First-principles data

[RPBE//r2SCAN+rVV10] bare W(110), NH3 adsorbed on a full inhibitor layer of acetic acid (bound by AcOH → C2H3O2* + ½ H2; 7.4 per nm²), 1.48 nm² cell (remark: r2SCAN+rVV10 missed its lab check on layers' densities and losses): molecular adsorption energy, E(surface + molecule) − E(surface) − E(molecule) = 0.05 eV
[rev-vdW-DF2//r2SCAN+rVV10] methylated amorphous SiO2 with 2.8 Si-CH3/nm² and 1.4 OH/nm² (model of SiOCH), trimethoxy(propyl)silane adsorbed, surface cell area 1.45 nm² (remark: not checked against measurements; one patch of a glass that a learned potential made; the slab may have a lower form): molecular adsorption energy, E(surface + molecule) − E(surface) − E(molecule) = -0.93 eV
[rev-vdW-DF2//r2SCAN+rVV10] Si(100)-2×1:H, with a single H on every dimer atom, 3-hexyne adsorbed, surface cell area 1.18 nm² (remark: not checked against measurements): molecular adsorption energy, E(surface + molecule) − E(surface) − E(molecule) = -0.37 eV
[rev-vdW-DF2//r2SCAN+rVV10] a-Si3N4 with an areal density of 4.3 per nm² for NH2 and 4.3 per nm² for NH, dicarbonyl(methylcyclopentadienyl)(nitrosyl)molybdenum adsorbed, surface cell area 1.16 nm² (remark: not checked against measurements; one patch of a glass that a learned potential made; the slab has a lower form): molecular adsorption energy, E(surface + molecule) − E(surface) − E(molecule) = -0.76 eV
[r2SCAN+rVV10] pristine Ru(0001), bis(dimethylamino)dimethylsilane adsorbed, surface cell area 1.01 nm²: molecular adsorption energy, E(surface + molecule) − E(surface) − E(molecule) = -2.08 eV
[r2SCAN+rVV10] amorphous HfO2 with 6.7 OH per nm², (benzene)(1,3-cyclohexadiene)ruthenium adsorbed, 1.19 nm² cell (remark: not checked against measurements; one patch of a glass that a learned potential made): molecular adsorption energy, E(surface + molecule) − E(surface) − E(molecule) = -1.24 eV
[rev-vdW-DF2//r2SCAN+rVV10] amorphous Al2O3 with 7.2 OH per nm², dicarbonyl(methylcyclopentadienyl)(nitrosyl)molybdenum adsorbed on a full inhibitor layer of bis(dimethylamino)dimethylsilane (bound by SiMe2(NMe2)2 + H* → SiC4H12N* + C2H7N; 1.8 per nm²), less one molecule per cell,, 1.11 nm² cell (remark: not checked against measurements; one patch of a glass that a learned potential made; the slab has a lower form): molecular adsorption energy, E(surface + molecule) − E(surface) − E(molecule) = -0.88 eV
[rev-vdW-DF2//r2SCAN+rVV10] bare TiN(100), tricarbonyl(cycloheptatriene)molybdenum adsorbed on a full inhibitor layer of butanethiol (bound by BuSH → C4H9S* + ½ H2; 5.6 per nm²), 1.78 nm² cell (remark: not checked against measurements; its electronic state is in doubt; the reference layer relaxed to a lower form): molecular adsorption energy, E(surface + molecule) − E(surface) − E(molecule) = -0.39 eV
[rev-vdW-DF2//r2SCAN+rVV10] bare Cu(111), tetraisopropoxohafnium adsorbed on a full inhibitor layer of aniline (bound by aniline → C6H6N* + ½ H2; 5.4 per nm²), less one molecule per cell,, 1.48 nm² cell (remark: not checked against measurements): molecular adsorption energy, E(surface + molecule) − E(surface) − E(molecule) = -0.79 eV
[rev-vdW-DF2//r2SCAN+rVV10] bare Mo(110), trichloro(cyclopentadienyl)hafnium adsorbed, 1.12 nm² cell (remark: this method missed its lab check on desorption; the adsorbed molecule has a nearly broken bond): molecular adsorption energy, E(surface + molecule) − E(surface) − E(molecule) = -2.90 eV
[rev-vdW-DF2//r2SCAN+rVV10] amorphous TiO2 with 4.1 OH per nm², HfCl4 adsorbed on a full inhibitor layer of ethanol (bound by EtOH + OH* → C2H5O* + H2O; 4.1 per nm²), 1.46 nm² cell (remark: not checked against measurements; includes a rearrangement of the surface; one patch of a glass that a learned potential made): molecular adsorption energy, E(surface + molecule) − E(surface) − E(molecule) = -1.52 eV
[HSE06-D3(BJ)//r2SCAN+rVV10] hydroxylated monoclinic ZrO2 (-111) surface with a bridging OH density of 4.5 nm⁻², MoCl5 adsorbed on a full inhibitor layer of aniline (bound by aniline + OH* → C6H6N* + H2O; 2.3 per nm²), surface cell area 1.33 nm² (remark: not checked against measurements): molecular adsorption energy, E(surface + molecule) − E(surface) − E(molecule) = -2.68 eV